Ti2MgC [P63/mmc], neutral Ti vacancy (V_Ti), 32-atom supercell, elemental reference states; DFT (LDA) (remark: doubtful: it includes the strain energy of another functional's geometry); E_form: 4.4 eV
ordered Ta0.8Nb0.2 [I4/m], neutral Ta-on-Nb antisite defect (Ta_Nb), 25-atom supercell, Nb-rich conditions; hybrid DFT (HSE06) (remark: doubtful: it includes the strain energy of another functional's geometry); E_form: 0.0 eV
UCu2As2 [P-3m1], neutral Cu vacancy, 30-atom cell, from the pure elements; SevenNet-0 (machine-learned potential); E_form: 0.4 eV
GdCo2Si2 [I4/mmm], neutral Co vacancy, 40-atom cell, from the pure elements; PET-OMat-S (machine-learned potential); E_form: 1.9 eV
LaRh2P2 [P4/nmm], neutral La vacancy, 40-atom cell, from the pure elements; SevenNet-0 (machine-learned potential); E_form: 3.6 eV
AgAu5 [Amm2], neutral Au vacancy (V_Au) (site 2 of 5), 36-atom supercell, Ag-rich conditions; DFT-PBEsol; E_form: 0.7 eV
SnSrK2Br6 [R3], neutral K self-interstitial (K_i), 30-atom supercell, elemental reference states; PBEsol+D3(BJ) (remark: doubtful: it includes the strain energy of another functional's geometry); E_form: -0.6 eV
Cu7Ni5 [Pmm2], neutral Ni vacancy (V_Ni) (site 2 of 5), 48-atom supercell, Ni-rich conditions; r²SCAN+rVV10 (remark: doubtful: it includes the strain energy of another functional's geometry); E_form: 1.3 eV
MgCu2Zn4 [I4/mmm], neutral Cu vacancy, 28-atom cell, from the pure elements; r²SCAN+D3(BJ)-ATM; E_form: 1.2 eV
Ca3La5Se8 [R-3m], neutral Ca vacancy, 32-atom cell, from the pure elements; DFT-PBEsol; E_form: 2.2 eV
Li2YBiTe4 [P2/m], neutral Y vacancy, 32-atom cell, from the pure elements; DFT (r2SCAN); E_form: 7.0 eV
Al2InBAs4 [R3m], neutral B-on-As antisite defect (B_As) (next to 3 Al and 1 In), 32-atom supercell, elemental reference states; DFT (LDA) (remark: doubtful: it includes the strain energy of another functional's geometry); E_form: 2.6 eV
WTaSe3Te [Imm2], neutral Cu interstitial defect (Cu_i), 24-atom supercell, elemental reference states; r²SCAN+rVV10; E_form: 0.0 eV
ZnAg5Mg [P4/mmm], neutral Zn-on-Ag antisite defect (Zn_Ag) (11-fold site), 28-atom supercell, elemental reference states; DFT (r2SCAN); E_form: 0.1 eV
ZrCa6Se8 [Fm-3m], neutral H interstitial defect (H_i), 30-atom supercell, elemental reference states; DFT (LDA) (remark: doubtful: it includes the strain energy of another functional's geometry); E_form: 1.3 eV
Cu2Nb [P63/mmc], neutral Cu-on-Nb antisite defect (Cu_Nb), 36-atom supercell, Cu-rich conditions; PET-MAD-S 1.6 (machine-learned potential); E_form: 0.2 eV